First-principles data

At the rev-vdW-DF2 level, ZnGeO2 [P4/nmm] (on the lattice of SnGeO2) shows an average nearest-neighbor distance ⟨dNN⟩ of 2.013 Å and an average of the 4 shortest interatomic distances from the Zn site of 1.976 Å.

At the DFT-PBE level, Al2BiScO6 [R3] (on the lattice of ScBiFe2O6) shows an average nearest-neighbor distance ⟨dNN⟩ of 1.996 Å and an average first-shell bond length around the Al site of 1.987 Å.

According to DFT-r2SCAN, LaKSiS4 [P2_1/m] (-1.5% uniaxial strain along [100], other dimensions held) has an average nearest-neighbor distance ⟨dNN⟩ of 2.379 Å, a smallest first-neighbour distance of lanthanum of 2.886 Å and a d_max from La to its first coordination shell of 2.978 Å.

At the DFT-PBEsol level, a sheet of VMoO5 (+1% uniaxial strain in its plane, at right angles to a shortest lattice vector) shows an average nearest-neighbor distance ⟨dNN⟩ of 1.714 Å, a vertical height h between the lowest and highest atoms of 6.249 Å, a smallest first-neighbour distance of molybdenum of 1.774 Å, a d_max from Mo to its first coordination shell of 1.775 Å and a transverse in-plane strain ε_trans of -0.312 %.

According to DFT-PBEsol, Cu7AgO4 [P2/m] (+1.5% biaxial strain in the (010) plane, other dimensions held) has an average nearest-neighbor distance ⟨dNN⟩ of 1.873 Å, a smallest first-neighbour distance of copper of 1.836 Å and a d_max from Cu to its first coordination shell of 1.871 Å.

According to DFT (LDA), a sheet of Ge3SSe5 has an average nearest-neighbor distance ⟨dNN⟩ of 2.481 Å, a vertical height h between the lowest and highest atoms of 3.038 Å, an a-axis lattice constant of 3.492 Å, a lattice constant b of 18.26 Å and an average of the 6 shortest interatomic distances from the Ge site of 2.510 Å.

According to DFT-PBEsol, Ga2BiLaS6 [P4/mmm] (on the lattice of LaYGa2S6) has an average nearest-neighbor distance ⟨dNN⟩ of 2.528 Å and an average of the 12 shortest interatomic distances from the Bi site of 3.295 Å.

At the DFT-PBE level, an isolated sheet of Si shows an average nearest-neighbor distance ⟨dNN⟩ of 2.256 Å, a vertical height h between the lowest and highest atoms of 0.000 Å, an a-axis lattice constant of 3.907 Å and an average of the 3 shortest interatomic distances from the Si site of 2.256 Å.